rev-vdW-DF2 on r2SCAN+rVV10 geometries predicts that the reaction Si-O + H2 → Si-H + H-O of one molecule with one Si-O bond in glassy SiO_x at x = 1.75 (Si₄₀O₇₀ structural model) (typical-bond average, N = 3) (remark: barely checked against measurements; the glass is a bond-switching model; probably about 0.2 eV too low, to judge by coupled cluster on molecules) has a TS energy (relative to the isolated molecule and bare glass) of 2.69 eV and an energy barrier relative to the most stable pre-reaction complex at the bond of 2.60 eV. HISS predicts that S on C's site next to a vacancy of C in 4H-SiC (P63mc) (on the hexagonal site of C and the quasi-cubic site of C, net spin 0 μB at charge +2 and 1 μB at charge +1) (remark: such values missed their lab check) has a full width at half maximum of the emission band at 0 K for electron capture at charge +2 of 0.37 eV and a luminescence band width at 0 K for capture of a hole by the defect with charge +1 of 0.37 eV. CCSD(T)//ωB97X-D3(BJ) gives the gas-phase ion-pair formation e⁻ + VCl3(NMe2) → VCl2(NMe2)⁺ + Cl⁻ + e⁻ (remark: not checked against measurements; some of this molecule's thresholds have a large triples correction; spin-contaminated) a thermochemical threshold E_th(0 K) of 7.96 eV. RPBE predicts that diffusion of the pair of substitutional Ti and a vacancy on Ni sites along the (110) twin boundary in MnP-type NiSi (remark: not checked against measurements) has a ΔE_seg (reference: same defect in bulk NiSi, negative = segregation favored) of -1.20 eV. harmonic transition-state theory on r2SCAN+rVV10//rev-vdW-DF2 gives CH₃CH₂OH* dissociation to CH₃CHOH* and H* on Ru(0001) with 1.9 preadsorbed methylcyclopentadienyl groups per nm² (surface cell area 1.59 nm²) (remark: the same calculation in rev-vdW-DF2 missed its lab check on clean surfaces' barriers) a log10(k_f/s⁻¹) at 200 °C of 4.7, a log10(k_f/s⁻¹) at 300 °C of 6.2, a log10(k_f/s⁻¹) at 400 °C of 7.2 and a log10 of the site-normalized backward rate constant in s⁻¹ at unit coverages, 300 °C of 3.0. r2SCAN + T-matrix and Boltzmann transport gives indium-site gold in InAs (defect conc. 1E20/cm³, zero charge, 2 unpaired e⁻, temp. 300 K, relaxation-time approx.) (remark: this method missed its lab check; leaves out scattering by the defect's spin or reorientation; the host's gap nearly or wholly closes in this functional; sensitive to a small gap between the defect's levels) a phonon frequency at 50% cumulative lattice thermal conductivity of 0.98 THz and a mean free path below which phonons carry 50% of the heat of 110 nm. r2SCAN+rVV10 predicts that MoO₂Cl₂ adsorbed on As-S dimer-terminated GaAs(100)-(2×2) (molecular adsorbate, areal density 0.78 nm⁻²) (remark: not checked against measurements) has an adsorption energy (negative if bound) of -0.77 eV. ωB97M-V/SMD//B3LYP-D4 gives the second intermediate in the aqueous cleavage of the Ge-Ge bond of Ge(OGeH3)3-GeH3 (a cluster model of germanium under its native oxide) by HF (3 further explicit waters, etchant at 1 mol/L, associative path; at this point: with the bond broken and a new group on the center) an IAO partial charge of the central Ge of 1.80 e, a charge of the departing Ge atom in the intrinsic atomic orbital basis of -0.38 e and a Ge–F Wiberg index for the newly created bond of 0.61. RPBE on r2SCAN geometries gives one impact of a neutral 50 eV Ar atom on Cl:Si₀.₅Ge₀.₅(100)-2×1 with one terminal Cl on each of the two atoms of every dimer (incident at 75° from the normal, on a line that passes 1.96 Å from Cl 2.0 Å above the top and 1.78 Å from Cl 1.9 Å above the top, slab at 0 K, at the moment of the greatest force on the projectile) (remark: not checked against measurements; one trajectory, not a mean) an E_pot − E_pot(slab at rest, projectile at ∞) of 3.03 eV. PBEsol ΔSCF on r2SCAN+rVV10 geometries predicts that a B atom (in B2H5; bonded to 4 H and B) of the adsorbed product of the step B2H6 → H* + B2H5* (B2H6 dissociates at its B-H bond) on bare Co(0001) (coverage 1.19 per nm²) (remark: not checked against measurements; the product may have lower forms) has a B 1s binding energy shift with respect to B bound to 4 H and another B in gaseous B₂H₆ (adsorbate-free surface's work function added) of -3.19 eV. TASK on r2SCAN geometries gives Cl-doped GaN (P63mc, 2.78% of N sites substituted, 1.2×10²¹ cm⁻³) (non-SOC calculation, ordered array of neutral impurities, host at its undoped r2SCAN lattice constants) (remark: the same calculation in HSE06 missed its lab check; the Fermi level is uncertain) a Fermi energy referenced to the VBM of 4.633 eV and an increase in the optical gap ΔE_g,opt of 1.953 eV. HISS gives a vacant Ge site near the interface between a SiO₂ layer and the underlying Si₀.₅Ge₀.₅(001) held at the in-plane lattice constant of Si (d = 4.9 Å into Si₀.₅Ge₀.₅, interface 1, 2 Ge + 2 Si neighbours bonded to the site, E_F at VBM of Si₀.₅Ge₀.₅, Ge reference) (remark: one site in one model; the defect moves or rebonds away from this site; its rebonding leaves an atom further out short of a bond; not converged with the cell's size; not checked against measurements) a defect formation energy E_f for q = -2 of 4.87 eV. r²SCAN gives an O atom (bonded to 1 Ga and 2 Zn; to 1 Ga and 3 Zn without the defect; 2.14 Å from the defect) at an O vacancy (charge +2; the missing O was bonded to 2 Ga and 2 Zn; nearest metals Zn at 2.1 Å, Ga at 2.2 Å, Ga at 2.5 Å, Zn at 2.6 Å and Zn at 3.1 Å) in gallium zinc oxide (amorphous, 1 Ga per 2 Zn) (remark: not checked against measurements; a learned potential made the glass; includes a lasting rearrangement of the glass; without the cell's charged background, about 0.2 eV higher per unit of positive charge; with the core hole its sign may differ) an initial-state contribution to the O 1s binding energy shift from the average over O atoms in the defect-free film of 0.14 eV and an O 1s binding energy shift in the initial-state approximation, relative to the same atom without the defect of 0.13 eV. PBEsol on r2SCAN geometries gives a neutral silicon vacancy in ZrSi₂ (No. 63) (remark: not checked against measurements) a defect formation energy with the Si chemical potential set to bulk Si of 1.18 eV. r2SCAN with HSE06 band edges gives Rh on Y's site in YAG (Y3Al5O12) (Ia-3d) a no-phonon line energy for electron trapping by the defect in charge state 0 of 3.18 eV, a reorganization energy for electron capture by the q = 0 defect of 1.29 eV, a mean phonon energy ħω for electron capture at q = 0 of 65 meV, a lower bound on the Huang–Rhys factor S for electron capture in charge state 0 of 19.9, a classical barrier for electron capture by multiphonon emission at a center of charge 0 of 0.69 eV and a full width at half maximum of the emission band at 300 K for electron capture at charge 0 of 0.74 eV. HSE06 on r2SCAN geometries gives an O atom (bonded to 1 Ga and 2 Zn; 2.89 Å from the defect) at an O vacancy (charge 0; the missing O was bonded to 2 Ga and 1 Zn; nearest metals Ga at 1.6 Å, Zn at 1.7 Å, Ga at 2.8 Å, Zn at 3.0 Å and Ga at 3.2 Å) in amorphous Ga-Zn oxide (Ga:Zn = 1:1) (remark: such values missed their lab check; a learned potential made the glass) a C_Q(¹⁷O) of 4.73 MHz.